DFT results

r2SCAN predicts that V₅Pd in Cmmm has a density of states within about 0.2 eV of the Fermi level of 0.858 states/eV per atom.

r2SCAN+D3(BJ)+SOC predicts that CuAgHgSnSe2Te2 in C2 (+0.8% biaxial strain in the (010) plane) has a density of states within about 0.2 eV of the Fermi level of 0.063 states/eV per atom.

r2SCAN+rVV10 predicts that Cu₃Co₄Ge₂ in P-3m1 has a density of states within about 0.2 eV of the Fermi level of 0.635 states/eV per atom, a spin polarisation near the Fermi level of -33.33 % and a largest spin moment on one atom of 1.534 μB.

r2SCAN-L predicts that ScTiN in P-6m2 (with the lattice vectors of ScZrN) (remark: doubtful: the average over energy may be far from the value at the Fermi level itself, and can even change the other way) has a density of states within about 0.2 eV of the Fermi level of 0.638 states/eV per atom.

r2SCAN predicts that Cu₂CdPbTe₄ in I-42m has a density of states within about 0.2 eV of the Fermi level of 0.213 states/eV per atom.

PBEsol+SOC predicts that IrNi in Pm-3m (with the lattice vectors of IrAl) has a density of states within about 0.2 eV of the Fermi level of 1.462 states/eV per atom and a largest spin moment on one atom of 0.000 μB.

PBEsol gives CrB-type YGe in Cmcm (under biaxial strain of -0.8% in the (001) plane) a density of states within about 0.2 eV of the Fermi level of 0.503 states/eV per atom, a mean Fermi velocity of 4.560 10⁵ m/s, an energy relative to the unstrained cell of 1.658 meV/atom and a mean in-plane stress, positive in tension of -1.516 GPa.

r2SCAN+SOC gives MgRh₂O₆ in P-31m a density of states within about 0.2 eV of the Fermi level of 0.865 states/eV per atom.

HSE12s predicts that Al in Fm-3m (+3.38% [001]/[110] shear strain) has a density of states within about 0.2 eV of the Fermi level of 0.342 states/eV per atom and a mean Fermi velocity of 16.05 10⁵ m/s.

r2SCAN predicts that La₂CuAu in R-3m (with the lattice vectors of La₂PtAu) has a density of states within about 0.2 eV of the Fermi level of 1.674 states/eV per atom, a mean Fermi velocity of 2.014 10⁵ m/s, a Drude plasma energy (mean over directions) of 2.938 eV, a Drude plasma energy (in the basal plane) of 2.698 eV, a Drude plasma energy (along c) of 3.368 eV and a resistivity times mean free path, ρλ (mean over directions) of 17.44 10⁻¹⁶ Ω m².

WC gives TiPd7 in Fm-3m (+3% biaxial strain in the (001) plane) a density of states within about 0.2 eV of the Fermi level of 1.059 states/eV per atom.

rev-vdW-DF2 gives Li₂SbTe in Amm2 a density of states within about 0.2 eV of the Fermi level of 0.276 states/eV per atom and a mean Fermi velocity of 10.32 10⁵ m/s.

BLYP predicts that WMoTaC3 in P-6 (on the lattice of WMoCrC3) has a density of states within about 0.2 eV of the Fermi level of 0.325 states/eV per atom.

HSE06 gives PdAuPtSn₂ in P3m1 (with the lattice vectors of PdAuNiSn₂) a density of states within about 0.2 eV of the Fermi level of 0.277 states/eV per atom.

MS-PBEl predicts that PtNiSi in F-43m has a density of states within about 0.2 eV of the Fermi level of 0.512 states/eV per atom and a mean Fermi velocity of 5.415 10⁵ m/s.

r2SCAN+SOC predicts that Pd₃Cu in Pmmm has a density of states within about 0.2 eV of the Fermi level of 1.403 states/eV per atom and a mean Fermi velocity of 2.327 10⁵ m/s.

r2SCAN gives SnPbGe₃Si₃ in Pm a density of states within about 0.2 eV of the Fermi level of 0.034 states/eV per atom.

PBEsol gives TiVMoCu in F-43m a density of states within about 0.2 eV of the Fermi level of 1.220 states/eV per atom, a mean Fermi velocity of 2.613 10⁵ m/s, a shear modulus (Hill average) of 56.38 GPa, a Young's modulus (Hill average) of 153.9 GPa, an elastic constant C11 of 241.6 GPa and an elastic constant C12 of 163.0 GPa.

HSE06 gives HfTaNbSi₆ in P2 a density of states within about 0.2 eV of the Fermi level of 0.179 states/eV per atom.

SCAN gives YHfPt₄Al₂ in P-6m2 a density of states within about 0.2 eV of the Fermi level of 0.524 states/eV per atom.

HSE06 gives La₄Cu₃Ge in Pmm2 a density of states within about 0.2 eV of the Fermi level of 0.851 states/eV per atom.

HSE06 predicts that MnRh in Pm-3m has a density of states within about 0.2 eV of the Fermi level of 0.467 states/eV per atom, a spin polarisation near the Fermi level of 6.65 % and a largest spin moment on one atom of 4.310 μB. When MnRh (tetragonal CuAu (L1_0) type, P4/mmm) is measured, the ordered moment is 2.3 μB (for Mn, 77 K, neutron diffraction).

SCAN predicts that CoIr₂Si₆ in P-3m1 has a density of states within about 0.2 eV of the Fermi level of 0.317 states/eV per atom.

r2SCAN gives ε-TiO a density of states within about 0.2 eV of the Fermi level of 0.109 states/eV per atom.

r2SCAN predicts that Al₄Se₃S₂ in C2/m has a density of states within about 0.2 eV of the Fermi level of 0.224 states/eV per atom.

HSE03 gives Ir₃Ni in R-3m a density of states within about 0.2 eV of the Fermi level of 0.647 states/eV per atom, a spin polarisation near the Fermi level of -5.77 % and a largest spin moment on one atom of 1.125 μB.

mBEEF gives CaCu₃Si in I4mm (with the lattice vectors of CaPt₃Si) a density of states within about 0.2 eV of the Fermi level of 0.454 states/eV per atom.

BEEF-vdW predicts that AgCu₅ in P-62m (with the lattice vectors of AgZn₅) has a density of states within about 0.2 eV of the Fermi level of 0.324 states/eV per atom.

optB86b-vdW predicts that fcc Cu (+2% strain along the [110] axis, no transverse cell relaxation) has a density of states within about 0.2 eV of the Fermi level of 0.301 states/eV per atom, a mean Fermi velocity of 11.00 10⁵ m/s, a Drude plasma energy (mean over directions) of 8.973 eV, a resistivity times mean free path, ρλ (mean over directions) of 6.766 10⁻¹⁶ Ω m², an energy relative to the unstrained cell of 3.253 meV/atom and a uniaxial stress, positive in tension of 4.489 GPa. In experiments on unstrained Cu (Fm-3m), the plasma energy is 9.3 eV (optical constants).

OFR2 predicts that Ta₂AuSi in P4/mmm has a density of states within about 0.2 eV of the Fermi level of 0.504 states/eV per atom and a mean Fermi velocity of 4.551 10⁵ m/s.

r2SCAN-L gives TiRuRhSn in F-43m a density of states within about 0.2 eV of the Fermi level of 1.191 states/eV per atom and a mean Fermi velocity of 1.826 10⁵ m/s.

WC predicts that Mg3Y2Sc in P4/mmm has a density of states within about 0.2 eV of the Fermi level of 1.306 states/eV per atom.